Calculated properties

r2SCAN gives KCmW2O8 (C2/c) an energy of formation of -2.71 eV/atom. r²SCAN+U+rVV10 gives Br6FrMo (C2/c, No. 15) an energy of formation of -0.90 eV/atom. r2SCAN predicts that PSc3Se2 (C2/m, No. 12) has an energy of formation of -1.85 eV/atom. r2SCAN gives SiO2 (C2/c) an energy of formation of -3.01 eV/atom. Experiment gives SiO2 (alpha quartz, P3121) a formation enthalpy of -910.94 kJ/mol. r²SCAN+rVV10 gives Br9Nb3Tl2 (C2/m, No. 12) an energy of formation of -1.05 eV/atom. r2SCAN predicts that YScMg2Ag4 (R-3m) has an energy of formation of -0.27 eV/atom. r²SCAN+rVV10 predicts that NaP2Se6Y (P-1, No. 2) has an energy of formation of -0.90 eV/atom. r2SCAN predicts that AuMg2Pd2Sc5 (P4/mbm, No. 127) has an energy of formation of -0.56 eV/atom. r²SCAN+U gives Cr3Na3O8Ti (R-3m, No. 166) an energy of formation of -2.47 eV/atom. r2SCAN predicts that Li3Al3SiO8 (R-3m) has an energy of formation of -2.95 eV/atom. r2SCAN gives La3Y12Sc (P4/mmm) an energy of formation of 0.04 eV/atom. r2SCAN gives Sc2Ga3Al (P63/mmc) an energy of formation of -0.56 eV/atom.